Calculated properties

formula	case	theory	remark	result
slab model of the orthorhombic Pca21 HfO2 (111) surface (free-standing, 5 cation layers)	45 Å² surface cell with 1 O chemisorbed on each side in a peroxide configuration, polar along [001]	one-shot HSE06 on r2SCAN+rVV10 orbitals and geometries	not checked against measurements; the k-mesh can miss a band edge	surface ionization energy at the positive end of the polarization 5.34 eV; IE of the P⁻ face 7.85 eV; electron affinity (EA) on the face with positive polarisation charge 2.29 eV; P− surface electron affinity 4.80 eV; calculated E_gap (counting any surface states) 3.05 eV
slab model of the orthorhombic Pca21 Hf0.5Zr0.5O2 (001) surface (free-standing, 6 cation layers)	spontaneous polarization along c, Hf and Zr on alternating atomic planes, positive surface decorated with Cl⁻ and negative surface with H⁺, each at 1 per 26 Å²	one-shot HSE06 on r2SCAN+rVV10 orbitals and geometries	not checked against measurements; sensitive to the arrangement of H; the k-mesh can miss a band edge	surface ionization energy at the positive end of the polarization 7.56 eV; IE of the P⁻ face 7.14 eV; electron affinity (EA) on the face with positive polarisation charge 2.86 eV; P− surface electron affinity 2.44 eV; calculated E_gap (counting any surface states) 4.70 eV
a free-standing (101) film of 2 cation layers cut from tetragonal (P42/nmc) ZrO2	indexed on a 3.6 × 3.6 × 5.2 Å cell, with 4 H2O taken up on each face per 45 Å² cell	HSE06 on r2SCAN+rVV10 geometries	this method missed its lab check; sensitive to the arrangement of H; the k-mesh can miss a band edge	ionization energy from the bulk VBM averaged over both surfaces 6.73 eV
a free-standing (110) film of 4 cation layers cut from rutile (P42/mnm) TiO2	bare	one-shot HSE06 on r2SCAN+rVV10 orbitals and geometries	not checked against measurements; the k-mesh can miss a band edge	average ionization potential of the two surfaces 8.40 eV
a free-standing (01-12) film of 8 cation layers cut from α (corundum, R-3c) Ga2O3	indexed on a 5.0 × 5.0 × 13.4 Å cell, with 3 H2O taken up on each face per 27 Å² cell	r2SCAN+rVV10	not checked against measurements; some molecules are loosely bound and turn easily; sensitive to the arrangement of H; the k-mesh can miss a band edge	average ionization potential of the two surfaces 7.91 eV; E_ea averaged over the two sides 4.46 eV; calculated E_gap (counting any surface states) 3.45 eV
wurtzite ZnO (11-20) slab model (space group P63mc, 10 cation layers, no substrate)	29 Å² surface cell, 1 HF added to each of the top and bottom faces	one-shot HSE06 on r2SCAN+rVV10 orbitals and geometries	not checked against measurements; sensitive to the arrangement of H; the k-mesh can miss a band edge	average ionization potential of the two surfaces 8.21 eV; E_ea averaged over the two sides 5.34 eV; calculated E_gap (counting any surface states) 2.86 eV